MS-B86bl gives Co$_3$Ga$_2$Al [No. 139] (I4/mmm-ordered, unlike-pair fraction 56%) (remark: doubtful: it includes the strain energy of another functional's geometry) a formation enthalpy of -0.42 eV atom⁻¹.
HSE06 hybrid DFT predicts that Ca3SnGe5P6 [Cm] (remark: doubtful: it includes the strain energy of another functional's geometry) has a formation enthalpy of -0.44 eV atom⁻¹.
WC predicts that LaAu4Ga3 [P4/mmm] (remark: doubtful: it includes the strain energy of another functional's geometry) has a formation enthalpy of -0.45 eV atom⁻¹.
MACE-MPA-0 (machine-learned potential) gives CHN5Te3 [Cc] (remark: doubtful: it includes the strain energy of another functional's geometry) a formation enthalpy of 0.49 eV atom⁻¹.
mBEEF predicts that RbSeO$_4$ [No. 2] has a formation enthalpy of -1.15 eV atom⁻¹.
N12 gives TaGa$_2$O$_4$ [No. 74] (remark: doubtful: it includes the strain energy of another functional's geometry) a formation enthalpy of -1.67 eV atom⁻¹.
GGA-PBEsol gives potassium hexafluorotantalate(V) (KTaF$_6$) [No. 166] a formation enthalpy of -3.18 eV atom⁻¹.
MS1 gives TiMo2Se2Te4 [P3m1] (remark: doubtful: it includes the strain energy of another functional's geometry) a formation enthalpy of -0.54 eV atom⁻¹.
MACE-MPA-0+D3(BJ) (machine-learned potential) gives wurtz-stannite Ag2HgGeS4 [Pmn21] a formation enthalpy of -0.28 eV atom⁻¹.
r2SCAN meta-GGA predicts that Fe$_3$CuSi$_4$ [No. 146] has a formation enthalpy of -0.16 eV atom⁻¹.
DFT-LDA predicts that FePt$_4$Zn [No. 123] (remark: doubtful: it includes the strain energy of another functional's geometry) has a formation enthalpy of -0.29 eV atom⁻¹.
PET-OMat-S (machine-learned potential) gives ZrVNi2Si4 [P4mm] a formation enthalpy of -0.55 eV atom⁻¹.
DFT-LDA gives Nb$_2$Co$_4$Al$_3$ [No. 164] (remark: doubtful) a formation enthalpy of -0.37 eV atom⁻¹.
rev-vdW-DF2 gives Y$_2$TaNbPb$_2$ [No. 115] a formation enthalpy of -0.20 eV atom⁻¹.
SevenNet-l3i5 (machine-learned potential) gives HfFeZn4 [F-43m] a formation enthalpy of -0.10 eV atom⁻¹.
WC gives Sc$_4$RhNi$_2$Zn [No. 166] (remark: doubtful: it includes the strain energy of another functional's geometry) a formation enthalpy of -0.61 eV atom⁻¹.
AM05 gives LaPdPb [No. 187] a formation enthalpy of -0.70 eV atom⁻¹.
r2SCAN meta-GGA gives Zr$_4$Pt$_7$Ge$_6$ [No. 229] a formation enthalpy of -0.76 eV atom⁻¹.
SevenNet-l3i5 (machine-learned potential) gives Na$_2$Ga$_2$GeSn [No. 187] a formation enthalpy of -0.11 eV atom⁻¹.
r²SCAN-L gives Sc$_3$FeIn [No. 221] (remark: doubtful: it includes the strain energy of another functional's geometry) a formation enthalpy of -0.04 eV atom⁻¹.
PET-OMat-S (machine-learned potential) predicts that Fe$_2$Co$_3$PtNi$_2$ [No. 65] has a formation enthalpy of -0.08 eV atom⁻¹.
r2SCAN meta-GGA predicts that GaBr$_2$I [No. 194] (remark: doubtful: it relaxed to a cell whose proportions differ from the given one's by over 8%) has a formation enthalpy of -0.40 eV atom⁻¹.
GGA-PBEsol predicts that AuAgSi4P4 [P2/c] has a formation enthalpy of 0.14 eV atom⁻¹.
GGA-PBEsol gives FeIr$_3$Ga$_4$ [No. 229] a formation enthalpy of -0.35 eV atom⁻¹.